interstitial H in loosely packed, low-density amorphous InGaZnO4 (4.75 g/cm³), S2 (168-atom structural model) | HSE06 (relaxed in HSE06) + transition-state theory with r²SCAN prefactors (remark: a learned potential made the glass; the activation energy is too high, to judge by measurements) | base-10 logarithm of the defect diffusivity in cm²/s at 100 °C in the +1 charge state -23.7 | base-10 logarithm of the defect diffusivity in cm²/s at 200 °C in the +1 charge state -19.0 | base-10 logarithm of the defect diffusivity in cm²/s at 300 °C in the +1 charge state -15.9 | base-10 logarithm of the defect diffusivity in cm²/s at 400 °C in the +1 charge state -13.7